Formula; System; Functional; Remark; Final-state energy with products adsorbed, relative to reactants at infinite separation [eV]; Energy of the separated products relative to the separated reactants [eV]
HfO2 (amorphous, bare surface); "reaction [C4H9S]* + Ru(tmm)(CO)3 → [C4H9S]Ru(tmm)(CO)2* + CO (Ru(tmm)(CO)3 = tricarbonyl(trimethylenemethane)ruthenium) at a full inhibitor layer of butanethiol (bound by BuSH → C4H9S* + H*; 0.8 per nm²), 1.19 nm² cell"; r2SCAN+rVV10; "not checked against measurements; one patch of a glass that a learned potential made"; -0.43; -0.18